Calculated properties

## Al3 Co1 Ni1 Rh1 [P4mm, #99], platinum on the rhodium site, sublattice concentration 1/4
PBEsol results
remark: doubtful
net spin magnetisation per cell: 2.145 Bohr magnetons

## Ga1 Ir2 Ti8 [C2/m, #12]
LDA results
remark: doubtful: it includes the strain energy of another functional's geometry
formation energy: -0.5 eV/atom

## Ca1 Ru1 Sn1 [P4/nmm, #129], (100)-oriented surface, 6.8-Å-thick slab
LDA results
near-Fermi-level density of states (DOS, window half-width ≈ 0.2 eV): 0.757 states/eV per atom

## Cu1 Ga1 Zr4 [P4/mcc, #124], (101)-oriented surface, 4.1-Å-thick slab
HSEsol results
theoretical E_gap: 0.0 eV

## Cu3 O4 Ti1 [P2/m, #10], neutral copper monovacancy (site 1 of 3), 32-atom cell, chemical potentials of the pure elements
r2SCAN results
defect formation enthalpy ΔHf: 1.3 eV

## In2 La2 Se5 Te1 Zn2 [Pm, #6]
PBEsol results
hole conductivity effective mass (directional harmonic mean): 0.800 m₀
G_VRH: 15.38 GPa
E_VRH: 38.23 GPa
maximum phonon frequency at Γ (simulation cell): 214.2 cm-1
energy of mixing ΔE_mix (reference states: LaInZnTe3 and LaInZnSe3, both in space group P21/m): 6.302 meV per atom
polycrystalline Poisson's ratio ν (Hill average): 0.242

## P1 Ru1 Ti1 [P-62m, #189], (10-10)-oriented surface, 5.4-Å-thick slab
r2SCAN results
surface energy σ: 2.5 J m⁻²

## Ba4 Nb3 O12 Sc1 [Im-3m, #229], neutral oxygen monovacancy (next to 1 Nb and 1 Sc), calculated in a cell of 40 atoms
r2SCAN+D3(BJ)-ATM results
near-Fermi-level density of states (DOS, window half-width ≈ 0.4 eV): 0.296 states/eV per atom

## NbWV2S8 [P3m1]
vdW-DF-C09 results
near-Fermi-level density of states (DOS, window half-width ≈ 0.4 eV): 0.451 states/eV per atom
spin polarization around the Fermi energy: -14.85 %
largest local magnetic moment (spin contribution): 0.774 Bohr magnetons

## L12 CrPt3, rhodium on the chromium site, sublattice concentration 1/8
r2SCAN results
remark: doubtful
near-Fermi-level density of states (DOS, window half-width ≈ 0.4 eV): 1.156 states/eV per atom
spin polarization around the Fermi energy: 40.87 %
net spin magnetisation per cell: 18.4 Bohr magnetons
largest local magnetic moment (spin contribution): 3.185 Bohr magnetons

## Ga3 N1 P1 Sb1 [Imm2, #44], (100)-oriented surface, 7.3-Å-thick slab
r2SCAN results
surface energy σ: 0.5 J m⁻²

## Fe3 Ga3 Hf1 Ir2 Rh1 Ti2 [Cm, #8]
HSE06 results
theoretical E_gap: 1.0 eV